compound & symmetry & system & theory & volume [Å³ per atom] \\
\hline
Ca6MgCd3Al2 & I4mm & - & DFT (PBEsol) & 26.5 \\
Ti4SnPN2 & P-6m2 & - & vdW-DF3-opt1 & 13.0 \\
Ta$_{2}$Hf$_{2}$GeSi & P4mm, tetragonal & - & r2SCAN+SOC & 17.6 \\
Zr$_{3}$SiSe & Cmcm, orthorhombic & - & MACE-MPA-0 (machine-learned potential) & 20.5 \\
Cu$_{2}$Ir intermetallic & Cmcm, orthorhombic & - & r2SCAN+SOC & 12.6 \\
SnSi$_{2}$Ge$_{2}$ & Cm, monoclinic & at 0.5 GPa & PET-OMAD-S (machine-learned potential) & 23.4 \\
MoSi2-type Au$_{2}$Al & - & - & SevenNet-0 (machine-learned potential) & 16.9 \\
Tl$_{3}$TaSe$_{4}$ (thallium tantalum selenide) & I$\bar{4}$3m, cubic & - & DFT (PBEsol) & 29.7 \\